DFT results

Ba3B2N4 (barium nitridoborate) (space group P2_12_12_1) was studied in r²SCAN, where its energy above hull equals 0.0 meV/atom, its cohesive energy equals 5.41 eV/atom and its density equals 4.66 g/cm³. Within r²SCAN, Nb3 Se4 (space group P6_3/m) is found to have a phonon-limited resistivity at 300 K of 380 μΩ cm. Within r²SCAN, GaTaO4 (gallium tantalate) (space group Pna2_1) (evaluated at temperature T = 600 K) is found to have a frequency below which heat is carried in 100 nm grains (50%) of 74 cm-1 and a frequency below which heat is carried in 100 nm grains (90%) of 340 cm-1. Within r²SCAN, breathing pyrochlore CuInCr4Se8 (evaluated at temperature T = 300 K) is found to have a lattice thermal conductivity of 7.3 W/(m K), an isotopically pure lattice thermal conductivity of 7.4 W/(m K), a lattice thermal conductivity in 100 nm grains of 3.7 W/(m K), a lattice thermal diffusivity of 4.0 mm²/s, an isochoric heat capacity of 1.81 MJ/(m³ K) and a heat capacity weighted anharmonic linewidth percent of frequency of 0.92. Electrons in ThTi2O6 (space group C2/c) was studied in r2SCAN + SOC (remark: The electrons are so heavy that they may hop rather than move in bands, which the calculation assumes), where its Seebeck coefficient at 900 K (doping 1e+18 per cm³) equals -862 μV/K, its Seebeck coefficient at 900 K (doping 1e+19 per cm³) equals -664 μV/K, its Seebeck coefficient at 900 K (doping 1e+20 per cm³) equals -465 μV/K and its Seebeck coefficient at 900 K (doping 1e+21 per cm³) equals -268 μV/K. Ag1 La3 Se7 Si1 (space group P6_3) (evaluated at temperature T = 300 K) was studied in r²SCAN, where its frequency below which heat is carried in 100 nm grains (50%) equals 42 cm-1 and its frequency below which heat is carried in 100 nm grains (90%) equals 89 cm-1. Hf3 Si2 (space group P4/mbm) was studied in r²SCAN, where its mean phonon frequency (Hf) equals 127 cm-1 and its mean phonon frequency (Si) equals 325 cm-1. Within r2SCAN + SOC, electrons in SrCuSb (space group P63/mmc) (remark: The undoped crystal's own electrons and holes change the coefficient by 10 μV/K or more up to 10²⁰ per cm³ at 300 K, up to 10²⁰ at 600 K and up to 10²¹ at 900 K, and the second set's often at heavier doping and lower temperature too. Those values, of which some even have their sign reversed, hang on the overlap, and on giving electrons and holes the same relaxation time. r2SCAN can close a real gap. HSE06 gives these bands a gap of 0.23 eV) is found to have a highest power factor over relaxation time (with a coefficient of at least 100 microvolt per K, 300 K) of 25 ×10¹⁰ W/(m K² s).